Ga1 Sb1 Ta6 in Pm$\bar{3}$ | DFT-PBEsol | DOS within ~0.4 eV of E$_F$ 0.970 states/eV per atom
Co1 Ir1 La1 P2 in I$\bar{4}$m2, neutral C at an interstitial site, 25-atom cell, from the pure elements | DFT (r2SCAN) | defect formation enthalpy ΔH$_f$ 0.42 eV
Ag1 Au1 Ni7 Pd1 Sr2 in P$\bar{6}$m2 | MACE-MPA-0 (machine-learned potential) | formation energy per atom -0.06 eV atom⁻¹
Ag3 K3 Sb2 in R$\bar{3}$m, neutral Ag vacancy, 32-atom cell | DFT (LDA) (remark: doubtful) | total spin moment per cell 0.000 Bohr magnetons | maximum spin magnetic moment on a single atom 0.000 Bohr magnetons
Cu3 Ni2 Pt1 in P3m1, (11$\bar{2}$0) facet, 7.8 Å film | optPBE-vdW (remark: doubtful: it includes the strain energy of another functional's geometry) | surface energy γ 1.84 J m⁻²
Ca1 O3 Sn2 in Pnma | rVV10 (remark: without LO-TO splitting) | maximum zone-center phonon frequency (no LO-TO splitting) 599 1/cm
NiAs-type niobium(II) sulfide in P6$_3$/mmc, (10$\bar{1}$0) facet, 11.3 Å film | mBEEF | work function 4.09 eV
B1 C1 Na1 in P$\bar{6}$m2 | DFT-PBEsol | bulk modulus 140 GPa
Ag1 Au1 Ba2 Sb2 in P$\bar{6}$m2, Si incorporated on the Sb sublattice (next to 3 Ag), 1 in 8 | HSEsol | DOS within ~0.4 eV of E$_F$ 0.168 states/eV per atom
C6 Si3 Ta2 Ti1 in P3m1, neutral Si vacancy (site 1 of 3), 36-atom cell | hybrid DFT (HSE06) | DOS within ~0.4 eV of E$_F$ 0.317 states/eV per atom
Al1 Pd1 Pt2 in Fmmm, Sn incorporated on the Al sublattice, 1 in 8 | r²SCAN+SOC | DOS within ~0.4 eV of E$_F$ 0.532 states/eV per atom
In1 La2 Zn1 in P4/mmm, (110) facet, 5.3 Å film | DFT (r2SCAN) (remark: doubtful: the cells may differ in a second way, such as a distortion that only some of them made, so their differences needn't come from the stated change) | work function 2.94 eV
Sc2IrCo in Fm-3m, neutral Sc vacancy, 32-atom cell | DFT (r2SCAN) | average displacement of first-nearest-neighbor atoms away from the defect site 0.035 Å | maximum displacement of a host atom from its unrelaxed position 0.084 Å
Fe1 Hf3 Rh2 in P4/mmm, Au incorporated on the Rh sublattice, 1 in 8 | DFT (r2SCAN) (remark: doubtful) | substitutional energy 1.24 eV
indium sesquitelluride (In$_2$Te$_3$) in R$\bar{3}$c, (0001) facet, 6.7 Å film | TASK | CBM depth below vacuum 4.43 eV
H1 Li1 Nd2 O3 in Immm, (010) facet, 3.6 Å film | PBEsol+SOC | surface energy γ 0.88 J m⁻²